Simulation summary

Calculations on the surface reaction OSiO_ads → SiO_ads + O_ads on single-crystal Rh(211) with RPBE//rev-vdW-DF2 (remark: not checked against measurements) yield a ΔEr (each adsorbed species calculated separately) of 0.18 eV.
With rev-vdW-DF2//r2SCAN+rVV10, we obtain for the reaction N-H* + SiMe3(NMe2) → N-SiMe3* + HNMe2 (SiMe3(NMe2) = (dimethylamino)trimethylsilane) on a-Si3N4 slab terminated by NH2 (4.3 nm⁻²) and NH (4.3 nm⁻²) (lateral cell area: 1.16 nm²) (remark: r2SCAN+rVV10 missed its lab check on barriers; its edge-sharing tetrahedra may be unusually reactive; one patch of a glass that a learned potential made; the slab has a lower form) an energy barrier with respect to the adsorbed state of 1.32 eV and an apparent barrier (transition state vs. separated reactants) of 0.69 eV.
Calculations on TiCl4 adsorbed on Si-terminated C54-TiSi2(111) with optB88-vdW//rev-vdW-DF2 (remark: the same calculation in rev-vdW-DF2 missed its lab check) yield a ΔE_ads (negative for stable adsorption) of -0.79 eV and a formation energy relative to Ti(s), HCl(g) and H2(g) of -5.85 eV.
With transition-state theory on optB88-vdW//r2SCAN+rVV10, we obtain for the reaction O-H* + MoOCl4 → O-MoOCl3* + HCl at a full inhibitor layer of butylphosphonic acid (bound by BuPO3H2 + OH* → PC4H10O3* + H2O; 5.4 per nm²) on amorphous Al2O3 with 7.2 OH per nm² (1.11 nm² cell, gas at 10 Pa) (remark: not checked against measurements; from a constrained structure, not a true saddle; one patch of a glass that a learned potential made; the reference layer relaxed to a lower form; the slab has a lower form; with estimated vibrations) a log10(k/s⁻¹) from the adsorbed state at 400 °C of -55.7.
With r2SCAN+rVV10, we obtain for the etch step HCl(g) → Cl (on 1 Ti) + H (on 1 O) (HCl splitting its H-Cl bond, starting over Ti and O) on bare anatase TiO2(101) (lateral cell area of 1.16 nm²) (remark: not checked against measurements) a reaction barrier with respect to the adsorbed reactant of 0.02 eV, an energy of the transition state relative to the isolated reactants of -0.56 eV and a reverse reaction barrier of 0.51 eV.
Calculations on the gas-phase oxygen atom transfer reaction MoOCl3 + CO → MoCl3 + CO2 with ωB97M-V//ωB97X-D3(BJ) (remark: this method missed its lab check on activation energies) yield an activation enthalpy at 298 K relative to the separated reactants on the doublet surface of 145.5 kJ/mol.
With r2SCAN-D4/SMD//B3LYP-D4, we obtain for Si–Si bond oxidation by H2O2 in the presence of HCl in water (Si(SiH3)F2-SiH3 cluster model of Si) (+3 explicit H2O, [preassociated etchant] = 1 M, stepwise oxidation) (remark: this method missed its lab check; in ωB97M-V/SMD it lies below a neighboring minimum, so is no barrier from that side) a first transition-state free energy with respect to infinitely separated reactants (silicon–oxygen bond formation and hydrogen transfer, 25 °C) of 38.8 kJ/mol.
With ωB97M-V//ωB97X-D3(BJ), we obtain for the gas-phase dissociation SiF3(OEt)⁺ → SiF3⁺ + OEt (remark: not checked against measurements; a structure keeps a stray imaginary mode) an energy change on dissociation at 0 K of 3.64 eV.
Calculations on O at an interstitial site in a-InGaZnO4 (peroxo site, q = 0 geometry: d(O–Ga) = 1.91 Å, d(O–In) = 2.63 Å, d(O′–In) = 2.17 and 2.24 Å, EF = EC, vs. ½O2) with hybrid DFT (HSE06) (remark: a learned potential made the glass; not checked against measurements, and a related check on crystals missed; one site in one model) yield an E_f (q = 0) of 0.74 eV.
Calculations on the band of the bend of OH bonded to Si (the 3rd highest in wavenumber of 3 such; 3 modes per cell) at the reacting site after the step O-H* + Hf(OMe)4 → O-Hf(OMe)3* + MeOH on SiO2(101) (α-cristobalite, 4.9 single silanols/nm²) (lateral cell size 1.6 nm²) with rev-vdW-DF2 (remark: not checked against measurements; the product may have lower forms) yield an out-of-plane IR intensity per cell of 91 km/mol.
Calculations on the transition state of the gas-phase reaction MoOF4 + Si(OH)2(OSiH3)2 → Mo(OSi(OH)(OSiH3)2)(OH)F4 (singlet path; second reactant: a molecular model of a geminal silanol; surface modeled: silica) with ωB97X-D3(BJ) yield an imaginary frequency magnitude of 1380 cm-1 and a net charge of the first reactant fragment from Hirshfeld population analysis of 0.02 e.
With PBEsol + Boltzmann transport, we obtain for Mo/Si-terminated A15 Mo3Si(100) with 15.7 O atoms per nm², deposited at random and annealed (mean of 2 samples, 95 Å² surface cell) (remark: the same calculation in r2SCAN missed its lab check on pure metals) a surface diffuseness 1 − p (0 = fully specular) of 0.778, a dρ/d(1/t) per surface in the thick-film limit, averaged over transport directions of 15.44 μΩ cm nm, a surface-induced resistivity increment times thickness, Δρs·d, per surface (thick film, transport along the lower-resistivity of two orthogonal surface axes) of 15.18 μΩ cm nm and a resistivity increase times film thickness per surface in the thick-film limit, for current along the more resistive of two perpendicular surface axes of 15.70 μΩ cm nm.
With ωB97M(2)//PBE0-D3(BJ), we obtain for the gas-phase reaction NbF5(NH3) → NbF5 + NH3 (remark: not checked against measurements) a BDE_298 of 118.2 kJ/mol.
Calculations on the reaction Sn (second layer) + Ge (top layer) → Sn (top layer) + Ge (second layer) (direct exchange between the top two layers; the two bonded atoms swap places directly, with no adatom or vacancy to help) on clean germanium-terminated silicon (001) surface, 2×1 (2.36 nm² slab cell) with r2SCAN+rVV10 (remark: not checked against measurements; a bare dimer is flat rather than buckled in some state) yield a reaction energy (negative = exothermic) of -0.27 eV and a reaction energy to the product, at the best site found of -0.39 eV.
With rev-vdW-DF2, we obtain for C2H4 adsorbed on the Mo(110) surface a closest C(ads)–Mo(surf) contact of 2.19 Å, a closest H(ads)–Mo(surf) contact of 2.04 Å, a longest intra-adsorbate C-H bond length of 1.15 Å and a C-C bond length of the adsorbed species of 1.51 Å.
Calculations on a C_i center in AuAl2 (purple plague) [#225] (CH4 and H2 partial pressures of 1 bar each, compound formation neglected) with RPBE on rescaled r2SCAN geometries (remark: not checked against measurements) yield a log10 of the carbon solubility (atoms per host atom) at 100 °C of -50.5, a log10 of the carbon solubility (atoms per host atom) at 400 °C of -25.5 and a log10 of the carbon solubility (atoms per host atom) at 800 °C of -13.7.
Calculations on an unsupported 5-cation-layer (111) slab cleaved from ferroelectric o-ZrO2 (Pca21) (polar axis [001], replacements of 3 O by 2 N, 1 per side per 46 Å² cell) with r2SCAN+rVV10 (remark: not checked against measurements; it may have no barrier to the lower form; only metastable) yield a percentage change from bulk in the separation of cation layers 1 and 2 (labelled from the positively polarised face) of -0.9 %, a percentage change from bulk in the separation of cation layers 2 and 3 (labelled from the positively polarised face) of 2.2 %, a percentage change from bulk in the separation of cation layers 3 and 4 (labelled from the positively polarised face) of 2.2 % and a percentage change from bulk in the separation of cation layers 4 and 5 (labelled from the positively polarised face) of -2.5 %.
With r2SCAN+rVV10, we obtain for HfO2 (Pca2₁) ((111) epitaxial film, +2% biaxial strain, polarization reversal of 32 formula units along the lowest path found without constraints) (remark: the saddle is unconfirmed) an average volume per cation in the transition-state structure of 33.53 Å³ and a calculated band gap Eg (at the transition state) of 5.0 eV.
Calculations on Co/Si-terminated CoSi(100) with one Si atom 3.0 Å below the surface replaced by I with BEEF-vdW on rescaled rev-vdW-DF2 geometries (remark: the same calculation in rev-vdW-DF2 missed its lab check on pure metals) yield a segregation energy relative to the equivalent site 4.4 Å below the surface (negative if this site is favored) of -0.38 eV.
With ωB97M-V//ωB97X-D3(BJ), we obtain for gaseous ZnEt(NEtMe) (name: ethyl(ethylmethylamido)zinc) a contribution of nitrogen 2p atomic orbitals to the molecular orbital that loses an electron on vertical ionization of 75 %, a contribution of hydrogen 1s atomic orbitals to the molecular orbital that loses an electron on vertical ionization of 18 % and a √⟨r²⟩ of the orbital emptied upon vertical ionization of 1.5 Å.
With scalar-relativistic r2SCAN, we obtain for the Nb–Hf pair (neutral atoms, isolated) (for the lowest-energy unrestricted determinant found) a net number of unpaired electrons at 0.35 Å of 5, a net number of unpaired electrons at 0.4 Å of 1, a net number of unpaired electrons at 0.45 Å of 1, a net number of unpaired electrons at 0.5 Å of 1, a net number of unpaired electrons at 0.6 Å of 1 and a net number of unpaired electrons at 0.7 Å of 1.
Calculations on surface V_Si on HfSi(110) (FeB prototype, Hf/Si termination) (ideal bulk-truncated surface) with PBEsol + transition-state theory with r2SCAN vibrations (remark: the same calculation in r2SCAN missed its lab check on pure metals' adatoms; a lower path may exist; another, rearranged cut of this plane is lower; this ideal face wouldn't be stable in equilibrium) yield a log10 of the defect diffusion coefficient along [001] in cm²/s at 300 °C of -22.1, a log10 of the surface-layer thickness–diffusivity product for mass transport (δD, cm^3 s^-1), 100 °C, along [001], at exact stoichiometry of -70.6, a log10 of the surface-layer thickness–diffusivity product for mass transport (δD, cm^3 s^-1), 300 °C, along [001], at exact stoichiometry of -48.8 and a log10 of the surface-layer thickness–diffusivity product for mass transport (δD, cm^3 s^-1), 400 °C, along [001], at exact stoichiometry of -42.8.
Calculations on the gas-phase silylation Cu(Me-amd) + SiH4 → Cu(SiH3) + HMe-amd (HMe-amd: N,N'-dimethylacetamidine, Me-amd: N,N'-dimethylacetamidinate) with transition-state theory with Eckart tunneling on ωB97M-V//ωB97X-D3(BJ) (remark: not checked against measurements; overstated, as the saddle lies below the reactants; the pair may be trapped as a complex) yield a log10 of the bimolecular rate constant in cm³/(molecule·s) at 100 °C (high-pressure limit) of -13.2, a log10 of the bimolecular rate constant in cm³/(molecule·s) at 200 °C (high-pressure limit) of -13.3, a log10 of the bimolecular rate constant in cm³/(molecule·s) at 300 °C (high-pressure limit) of -13.3 and a log10 of the bimolecular rate constant in cm³/(molecule·s) at 400 °C (high-pressure limit) of -13.3.
Calculations on an O atom (bonded to 3 In and 1 Ga; 3.24 Å from the defect) at interstitial H (charge -1; as a hydroxyl; nearest metals In at 2.4 Å, In at 2.5 Å, In at 2.9 Å, Ga at 2.9 Å and Ga at 3.3 Å) in amorphous In-Ga-Zn oxide (In:Ga:Zn = 3:1:1) with HSE06 on r2SCAN geometries (remark: such values missed their lab check; a learned potential made the glass; metals trap two of the electrons, and in HSE06 such forms are almost never as stable as charge +1) yield a C_Q (e²qQ/h) of ¹⁷O of 3.22 MHz.
With RPBE//r2SCAN+rVV10, we obtain for the reaction Zn(HCOO)* + F* → Zn vacancy + ZnF(HCOO)(g) at a top Zn atom (originally bonded to 5 F) on ZnF2(110) surface (lateral cell area of 1.65 nm²) (remark: not checked against measurements) a desorption energy (E_des) of the etch product of 1.83 eV.
Calculations on the polar dissociation of an isolated B(CF3)Cl2 molecule to B(CF3)Cl⁺ and Cl⁻ by electron impact with r2SCAN-D4//ωB97X-D3(BJ) (remark: not checked against measurements) yield a thermochemical threshold Eth(0 K) of 9.84 eV.
Calculations on an adlayer of dmap on Al-terminated θ-CuAl2(001) (1.83 nm² cell, dmap: 1-dimethylamino-2-propoxide) with RPBE//rev-vdW-DF2 (remark: not checked against measurements; lies above a mixture of thinner and denser layers in rev-vdW-DF2) yield an integral formation energy per adsorbate at 3.3 nm⁻² coverage, vs. CH4(g), H2O(g), NH3(g) and H2(g) of 5.47 eV.
Calculations on gaseous MoF2Cl4 (name: tetrachlorodifluoromolybdenum) with binary-encounter-Bethe (BEB) theory on Hartree-Fock orbitals with an ωB97M-V threshold (remark: not checked against measurements; Hartree-Fock's electronic state may differ from DFT's) yield a Maxwellian electron-impact ionization rate coefficient at Te = 2 eV of 1.5e-16 m³/s, a Maxwellian electron-impact ionization rate coefficient at Te = 3 eV of 1.8e-15 m³/s, a Maxwellian electron-impact ionization rate coefficient at Te = 5 eV of 1.5e-14 m³/s and a Maxwellian electron-impact ionization rate coefficient at Te = 10 eV of 9.5e-14 m³/s.
With DFT (r2SCAN), we obtain for a Zn atom (bonded to 4 O; 3.79 Å from the defect) at an O vacancy holding two H (charge 0; as two H on metals; the missing O was bonded to 4 In; nearest metals In at 2.1 Å, In at 2.2 Å, In at 2.7 Å, In at 3.0 Å and In at 3.5 Å) in In-Zn-O in the amorphous phase (In:Zn at. ratio 2:1) (remark: not checked against measurements; a learned potential made the glass; the structure isn't a minimum in HSE06; with the core hole its sign may differ) a ΔEB(Zn 1s, initial state) with respect to the pristine-film Zn average of -0.43 eV and an initial-state chemical shift of the Zn 1s XPS binding energy from the same atom's defect-free value of -0.23 eV.
With transition-state theory with Eckart tunneling on PW6B95-D3(BJ)//ωB97X-D3(BJ), we obtain for the metathesis reaction Rh(CH2CHCH2)3 + Al(CH3)2Cl → Rh(CH2CHCH2)2Cl + Al(CH2CHCH2)(CH3)2 in the gas phase (remark: not checked against measurements; in ωB97M-V at 300 °C it's limited by the products' separation, so only an upper bound) a log10 of the bimolecular rate constant in cm³/(molecule·s) at 100 °C (high-pressure limit) of -23.4, a log10 of the bimolecular rate constant in cm³/(molecule·s) at 200 °C (high-pressure limit) of -20.2, a log10 of the bimolecular rate constant in cm³/(molecule·s) at 300 °C (high-pressure limit) of -18.2 and a log10 of the bimolecular rate constant in cm³/(molecule·s) at 400 °C (high-pressure limit) of -17.3.
With ωB97M-V//ωB97X-D3(BJ), we obtain for the gas-phase dissociation AlCl(SMe)⁺ → AlCl⁺ + SMe (remark: not checked against measurements) an energy change on dissociation at 0 K of 3.75 eV.
Calculations on the O_P-Zn_Ga complex in GaP (gallium phosphide) (M_tot = 0 μ_B at q = 0, M_tot = 1 μ_B at q = -1) with DFT (r2SCAN) (remark: one charge is never the lowest (negative U); this method missed its lab check) yield a charge-state transition level (0/-) referenced to the VBM of 1.66 eV and a charge-state transition level (0/-) under the CBM of 0.19 eV.